First-principles data

r2SCAN run on BiCa6O8 (Fm-3m) finished: equilibrium crystal shape (ECS) elongation = 1, ECS flatness = 1, average surface energy of the equilibrium crystal shape = 0.621 J/m^2, formation energy of a 5 nm nanoparticle = -2.685 eV/atom
r2SCAN run on La5O12Os2 (C2/m) finished: equilibrium crystal shape (ECS) elongation = 1.17, ECS flatness = 1.02, relative area of the most exposed facet family in the Wulff construction = 43 %, average surface energy of the equilibrium crystal shape = 0.916 J/m^2, formation energy of a 5 nm nanoparticle = -2.765 eV/atom, sphericity of the Wulff shape = 0.90
r²SCAN+rVV10 run on Hf4N3 (R3m) finished: equilibrium crystal shape (ECS) elongation = 1.08, ECS flatness = 1, relative area of the most exposed facet family in the Wulff construction = 49 %, average surface energy of the equilibrium crystal shape = 2.32 J/m^2, formation energy of a 5 nm nanoparticle = -1.475 eV/atom, sphericity of the Wulff shape = 0.93
r2SCAN run on FeGa4Rh5 (P4/mmm) finished: equilibrium crystal shape (ECS) elongation = 1, ECS flatness = 1.03, average surface energy of the equilibrium crystal shape = 1.56 J/m^2, formation energy of a 5 nm nanoparticle = -0.470 eV/atom, sphericity of the Wulff shape = 0.92
r²SCAN+rVV10 run on S3Sn (P21/m) finished: equilibrium crystal shape (ECS) elongation = 1.95, ECS flatness = 1.225, relative area of the most exposed facet family in the Wulff construction = 28 %, average surface energy of the equilibrium crystal shape = 0.26 J/m^2, formation energy of a 5 nm nanoparticle = -0.152 eV/atom, sphericity of the Wulff shape = 0.85
r2SCAN run on Fe4YZr (F-43m) finished: equilibrium crystal shape (ECS) elongation = 1, ECS flatness = 1, average surface energy of the equilibrium crystal shape = 1.912 J/m^2, formation energy of a 5 nm nanoparticle = 0.153 eV/atom, sphericity of the Wulff shape = 0.97
r2SCAN run on CeCoGe3 (I4mm) finished: equilibrium crystal shape (ECS) elongation = 1.14, ECS flatness = 1, average surface energy of the equilibrium crystal shape = 1.19 J/m^2, formation energy of a 5 nm nanoparticle = -0.379 eV/atom, sphericity of the Wulff shape = 0.97
r2SCAN run on F11Hf2La (Ibam) finished: equilibrium crystal shape (ECS) elongation = 1.09, ECS flatness = 1.129, relative area of the most exposed facet family in the Wulff construction = 58 %, average surface energy of the equilibrium crystal shape = 0.56 J/m^2, formation energy of a 5 nm nanoparticle = -4.119 eV/atom, sphericity of the Wulff shape = 0.91
r2SCAN run on Gd3N6V2 (I4/mmm) finished: equilibrium crystal shape (ECS) elongation = 1, ECS flatness = 1.04, average surface energy of the equilibrium crystal shape = 1.35 J/m^2, formation energy of a 5 nm nanoparticle = -1.398 eV/atom, sphericity of the Wulff shape = 0.94, contribution of {001} to the surface area of the equilibrium crystal shape (ECS) = 26.8 %
r²SCAN+U run on F6Mn2Sr (P-31m) finished: equilibrium crystal shape (ECS) elongation = 1, ECS flatness = 1.12, average surface energy of the equilibrium crystal shape = 0.50 J/m^2, formation energy of a 5 nm nanoparticle = -3.287 eV/atom, sphericity of the Wulff shape = 0.917
r2SCAN run on AlCa3Pt2 (Fd-3m) (remark: with most of the surface rearranged) finished: equilibrium crystal shape (ECS) elongation = 1, ECS flatness = 1, relative area of the most exposed facet family in the Wulff construction = 60 %, average surface energy of the equilibrium crystal shape = 0.585 J/m^2, formation energy of a 5 nm nanoparticle = -0.657 eV/atom, sphericity of the Wulff shape = 0.92
r2SCAN run on Ge5Ir3Y2 (Ibam) finished: equilibrium crystal shape (ECS) elongation = 1.11, ECS flatness = 1.08, relative area of the most exposed facet family in the Wulff construction = 20 %, average surface energy of the equilibrium crystal shape = 1.282 J/m^2, formation energy of a 5 nm nanoparticle = -0.600 eV/atom, sphericity of the Wulff shape = 0.96
r2SCAN run on RuIr3O8 (Immm) finished: equilibrium crystal shape (ECS) elongation = 1.03, ECS flatness = 1.022, relative area of the most exposed facet family in the Wulff construction = 49 %, average surface energy of the equilibrium crystal shape = 1.80 J/m^2, formation energy of a 5 nm nanoparticle = -0.860 eV/atom, sphericity of the Wulff shape = 0.91
r²SCAN+rVV10 run on MgHgSn2As4 (I-4) finished: equilibrium crystal shape (ECS) elongation = 1.08, ECS flatness = 1, relative area of the most exposed facet family in the Wulff construction = 25 %, average surface energy of the equilibrium crystal shape = 0.70 J/m^2, formation energy of a 5 nm nanoparticle = -0.067 eV/atom, sphericity of the Wulff shape = 0.97
r²SCAN+rVV10 run on ordered Ga0.875Al0.125Bi (F-43m) finished: equilibrium crystal shape (ECS) elongation = 1, ECS flatness = 1, average surface energy of the equilibrium crystal shape = 0.54 J/m^2, formation energy of a 5 nm nanoparticle = 0.147 eV/atom, sphericity of the Wulff shape = 0.92
r2SCAN run on Ni7GeAs2 (I4/mmm) (remark: with most of the surface rearranged) finished: equilibrium crystal shape (ECS) elongation = 1, ECS flatness = 1.1, relative area of the most exposed facet family in the Wulff construction = 41 %, average surface energy of the equilibrium crystal shape = 1.385 J/m^2, formation energy of a 5 nm nanoparticle = -0.092 eV/atom, sphericity of the Wulff shape = 0.96
r2SCAN run on TiAl3-type Pt3V finished: equilibrium crystal shape (ECS) elongation = 1, ECS flatness = 1.1, average surface energy of the equilibrium crystal shape = 2.02 J/m^2, formation energy of a 5 nm nanoparticle = -0.280 eV/atom, sphericity of the Wulff shape = 0.93, contribution of {001} to the surface area of the equilibrium crystal shape (ECS) = 8.8 %
r2SCAN run on Ca3Fe2O7 (Cmc21) finished: equilibrium crystal shape (ECS) elongation = 1.04, ECS flatness = 1.019, relative area of the most exposed facet family in the Wulff construction = 25 %, average surface energy of the equilibrium crystal shape = 0.97 J/m^2, formation energy of a 5 nm nanoparticle = -2.343 eV/atom, sphericity of the Wulff shape = 0.90
r²SCAN+rVV10 run on Sb2O(SO4)2 (P41212) finished: equilibrium crystal shape (ECS) elongation = 1, ECS flatness = 2.032, relative area of the most exposed facet family in the Wulff construction = 54 %, average surface energy of the equilibrium crystal shape = 0.45 J/m^2, formation energy of a 5 nm nanoparticle = -1.398 eV/atom, sphericity of the Wulff shape = 0.85
r²SCAN+rVV10 run on Ag6GaMg2 (P42/mnm) finished: equilibrium crystal shape (ECS) elongation = 1.03, ECS flatness = 1, relative area of the most exposed facet family in the Wulff construction = 50 %, average surface energy of the equilibrium crystal shape = 1.18 J/m^2, formation energy of a 5 nm nanoparticle = 0.047 eV/atom, sphericity of the Wulff shape = 0.95
r2SCAN run on Nb3SSe3 (P63/m) finished: equilibrium crystal shape (ECS) elongation = 1.12, ECS flatness = 1, relative area of the most exposed facet family in the Wulff construction = 58 %, average surface energy of the equilibrium crystal shape = 0.71 J/m^2, formation energy of a 5 nm nanoparticle = -0.990 eV/atom, sphericity of the Wulff shape = 0.94
r²SCAN+rVV10 run on BMg3N3 (P63/mmc) finished: equilibrium crystal shape (ECS) elongation = 1.99, ECS flatness = 1, relative area of the most exposed facet family in the Wulff construction = 48 %, average surface energy of the equilibrium crystal shape = 1.52 J/m^2, formation energy of a 5 nm nanoparticle = -0.909 eV/atom, sphericity of the Wulff shape = 0.90
r²SCAN+rVV10 run on CsAsTe2 (P21/c) finished: equilibrium crystal shape (ECS) elongation = 1.05, ECS flatness = 1.148, relative area of the most exposed facet family in the Wulff construction = 35 %, average surface energy of the equilibrium crystal shape = 0.21 J/m^2, formation energy of a 5 nm nanoparticle = -0.493 eV/atom, sphericity of the Wulff shape = 0.92
r2SCAN run on ordered BeGe0.5Si0.5As2 (I-4) finished: equilibrium crystal shape (ECS) elongation = 1.05, ECS flatness = 1, relative area of the most exposed facet family in the Wulff construction = 34 %, average surface energy of the equilibrium crystal shape = 1.02 J/m^2, formation energy of a 5 nm nanoparticle = -0.117 eV/atom, sphericity of the Wulff shape = 0.96